Simulation summary

Q: What does LAK on r2SCAN geometries give for an O atom (bonded to 1 Ga and 2 Zn; 3.52 Å from the defect) at interstitial H (charge +1; as a hydroxyl; nearest metals Zn at 2.5 Å, Zn at 2.5 Å, Zn at 2.5 Å, Zn at 2.6 Å and Zn at 2.8 Å) in amorphous In-Ga-Zn oxide (In:Ga:Zn = 5:1:6) (remark: such values missed their lab check; a learned potential made the glass; includes a lasting rearrangement of the glass)?
A: The oxygen-17 quadrupolar coupling C_Q is 4.90 MHz.